Computed values

Compound  Space group  Case  Functional  Remark  Result  experiment
monoclinic SrCoPt3As6 (strontium cobalt platinum arsenide)  C2/c  -  PBE  -  net magnetic moment 0.00 μB per atom  -
rhombohedral ZnZrH6 (zinc zirconium hydride)  R-3m  -  PET-OMAD-S (machine-learned potential)  -  lowest optical phonon at the zone centre (negative if imaginary) -107.0 cm⁻¹  -
tetragonal YBi2O4Cl  P4/mmm  -  PBE  -  calculated smallest direct gap 1.648 eV  -
hexagonal copper indium oxide  P6_3/mmc  on the lattice of CuScO2  revPBE  -  calculated band gap 0.67 eV  -
tetragonal Mn6PtNiN2 (manganese platinum nickel nitride)  P4/mmm  +2.4% biaxial strain in the (001) plane  PET-OMat-S (machine-learned potential)  -  volume 12.2 Å³ per atom  -
tetragonal Hf4CP4  I4/mmm  -3.6% biaxial strain in the (001) plane  PBE  -  energy relative to the unstrained cell 35.68 meV/atom; mean in-plane stress, positive in tension -6.800 GPa  -
double perovskite BaYMn2O6  C2/m  -  PBE+U  -  largest spin moment on one atom 3.660 μB  -
W2SSe3  P3m1  -3.6% biaxial strain in the (0001) plane  rev-vdW-DF2  -  hole mass (harmonic mean over directions) 0.684 m_e; energy relative to the unstrained cell 42.47 meV/atom; mean in-plane stress, positive in tension -9.990 GPa  -
monoclinic Hf2TiCrN4 (hafnium titanium chromium nitride)  P2/m  +3% biaxial strain in the (100) plane  LDA  -  net magnetic moment 0.14 μB per atom  -
trigonal intermetallic Li6CdIn5  P3m1  -  SevenNet-0 (machine-learned potential)  -  volume 20.2 Å³ per atom  -
tellurium-I  -  +2% biaxial strain in the (0001) plane  r2SCAN  -  hole mass (harmonic mean over directions) 0.254 m_e; energy relative to the unstrained cell 1.320 meV/atom; mean in-plane stress, positive in tension 0.277 GPa  unstrained Te (P3121): hole mass = 0.19 m_e (density-of-states)
monoclinic ScTaCl8 (scandium tantalum chloride)  P2  -  PBE+D3(BJ)  doubtful  lattice constant b 7.294 Å; lattice constant c 6.245 Å  -
hexagonal intermetallic AgNiZn  P-62m  -  SevenNet-0 (machine-learned potential)  -  formation energy 0.02 eV per atom  -
CaMnO3  P63/mmc  -  LDA  not the ground state  volume 10.5 Å³ per atom  -
Zn4Ga2O7  P63/mmc  -0.75% uniaxial strain along [11-20]  PBEsol  -  mean transverse strain 0.278 %  -
Sb2SeTe2  -  ultrathin sheet, -0.8% biaxial strain in its plane  r2SCAN  doubtful  electron affinity 3.94 eV  -